r2SCAN+D3(BJ)-ATM gives the neutral point defect S_Al in CaCu2AlS4 (I-42m) (32-site supercell, all Δμ = 0 relative to the elemental phases) (remark: doubtful: it includes the strain energy of another functional's geometry) a formation energy of 4.87 eV.
PET-OMAD-S (machine-learned potential) gives the neutral point defect V_P in Ti5P3 (P6_3/mcm) (32-atom supercell, P-rich conditions) a formation energy of 4.12 eV.
r2SCAN gives the neutral point defect S_i in LaAuS2 (Pbcm) (32-site supercell, all Δμ = 0 relative to the elemental phases) a formation energy of 1.32 eV.
PET-OMat-S+D3(BJ) (machine-learned potential) gives the neutral point defect V_As (site 1 of 4) in Ga7AlP4As4 (R3m) (48-site supercell, all Δμ = 0 relative to the elemental phases) a formation energy of 2.80 eV.